First-principles data

According to r2SCAN+rVV10, Rb$_3$AuHCl in P2$_1$/m, monoclinic has a field gradient Vzz (H) of 0.03 ×10²¹ V/m², a field gradient's asymmetry (H) of 0.67, a quadrupole coupling size (H) of 0.0021 MHz, a highest NQR line (H) of 0.0019 MHz, a field gradient Vzz (Cl) of 0.36 ×10²¹ V/m² and a field gradient's asymmetry (Cl) of 0.05. At the r2SCAN level, Y$_6$CAs$_2$ in P2$_1$/c, monoclinic shows a field gradient Vzz (C) of 0.53 ×10²¹ V/m², a field gradient's asymmetry (C) of 0.76, a field gradient Vzz (As) of -5.89 ×10²¹ V/m², a field gradient's asymmetry (As) of 0.50, a quadrupole coupling size (As) of 44.3 MHz and a highest NQR line (As) of 23.0 MHz.